Computed values

zeta-Nb2O5, (111)-oriented surface, outermost layer O, subsurface O and O, from the bulk band edges by DFT-HSE06 => ionisation energy 8.3 eV [observed: Nb2O5 (phase not stated): ionisation energy = 7.79 eV]
monoclinic SnZnSbAs in Cc, O_As, in the growth that favours it most by r²SCAN+rVV10 with HSE06 band edges => defect formation energy at mid-gap 1.82 eV
SrZnSi in P63/mmc, (10-11) surface, ending in half a plane of Sr over Zn by DFT-r2SCAN => surface relaxation Δz of the outer Sr atoms (relative to the slab center, outward positive) -0.21 Å
rhombohedral Ti2Te3 in R-3 by r²SCAN+rVV10 => enthalpy of formation -0.9 eV per atom
cubic Pd13Te3 in Fd-3m, neutral V_Pd, site 8a at 0.12 0.12 0.12, Pd-rich by DFT-r2SCAN => formation enthalpy 0.3 eV
zircon-type HfSiO4, Na hopping between interstitial positions, charge state +1 by CCSD(T) embedded in RPA+ (remark: this method missed its lab check) => diffusion barrier along [0 0 1] 0.17 eV
M'-type TaYO4, H_i, in the growth that favours it most by r²SCAN with HSE06 band edges => formation energy at the VBM for charge state +1 -2.00 eV, formation energy at the VBM for charge state -1 6.15 eV
La5Ir2O12 in C2/m, (100) surface, ending in 2 La over 4 O by DFT-r2SCAN => Ir magnetic moment (topmost sites, within atomic spheres) 0.57 μ_B